DFT results

Task: estimate the DFT-r2SCAN result for TaMoC (space group P4/nmm).
Answer: E_form -0.5 eV per atom

Task: estimate the DFT-r2SCAN result for Zr₃O₂ (space group P3₁21).
Answer: magnetic moment 0.0 μ_B/atom

Q: What does G0W0@r2SCAN (with r2SCAN's spin-orbit coupling added) give for Ba5(BO3)3Cl (space group C2221)?
A: The calculated minimum direct band gap (G0W0+SOC) is 6.34 eV and the calculated G₀W₀+SOC gap difference Eg(direct) − Eg(fundamental) is 0.13 eV.

Experiment gives CaNi5 (P6/mmm) a density of 6.61 g/cm³ (CaCu5 type, calculated from lattice parameters).
Q: What does DFT-r2SCAN give for CaNi₅ (space group P6/mmm)?
A: The theoretical density is 6.90 g/cm3, the formation energy ΔEcp relative to the most competing phases is 1 meV per atom, the E_coh per atom is 4.30 eV per atom and the N(EF) is 0.87 per eV per atom.

Q: What does DFT-r2SCAN give for Na2BaSiO4 (space group P21/m)?
A: The E_form is -2.7 eV per atom.

Task: estimate the r2SCAN+rVV10 result for Zr₂TiO₆ (space group P2/c).
Answer: E_form -3.7 eV per atom

Q: What does r2SCAN+rVV10 give for Sb₂SiS₆ (space group P-4)?
A: The theoretical density is 3.35 g/cm3, the formation energy ΔEcp relative to the most competing phases is 32 meV per atom and the E_coh per atom is 3.60 eV per atom.

Task: estimate the DFT-r2SCAN result for Ga₃Ge₂ (space group C2).
Answer: E_form 0.1 eV per atom

Task: estimate the r2SCAN+rVV10 result for Sn2WO7 (space group P21).
Answer: E_form -2.1 eV per atom

Q: What does r2SCAN+rVV10 give for TlSbSe2 (space group P21/m)?
A: The E_form is -0.4 eV per atom.

Q: What does DFT-r2SCAN give for dicalcium silicide (space group P4/nmm)?
A: The shear modulus is 20 GPa and the Young's modulus (Y) is 50 GPa.

Q: What does DFT-r2SCAN give for MgFe₃CuAs₄ (space group P-43m)?
A: The V/N is 21 Å^3/atom.